Calculated properties

r²SCAN+rVV10 run on clean (2 × 1) Si(001) surface, gain peak (mostly the antisymmetric P-H stretch of PH2 bonded to Ge) in the infrared difference spectrum (after less before, reacting groups only, field normal to the surface, 20 cm-1 line width) of the step PH3(g) → PH2* + H* (at the two atoms of one dimer (bare Ge and bare Ge)), 2.4 nm² supercell (remark: not checked against measurements; this method's intensities are noisy on Si and Ge, and weak ones by twofold or more; the product may have lower forms) finished: IR intensity gain per cell, expressed as a single line of equal peak height = 2.7 km/mol
r²SCAN+rVV10 run on α-cristobalite SiO2(101) with a single-silanol density of 4.9 nm⁻², gain peak (mostly the scissor of CH2 bonded to C and Si) in the infrared difference spectrum (after less before, reacting groups only, field normal to the surface, 20 cm-1 line width) of the step O-H* + Si(nPr)Cl3 → O-Si(nPr)Cl2* + HCl, 1.6 nm² supercell (remark: not checked against measurements; the product may have lower forms) finished: IR intensity gain per cell, expressed as a single line of equal peak height = 3.1 km/mol